First-principles data

Calculations on the gas-phase dissociation Ni(OH)(iPr-amd)⁻ → Ni(iPr-amd)⁻ (rearranged) + OH (iPr-amd: N,N'-diisopropylacetamidinato) with ωB97M-V//ωB97X-D3(BJ) (remark: not checked against measurements; spin-contaminated; lacks the spin-orbit correction) yield a dissociation energy at 0 K of 4.39 eV.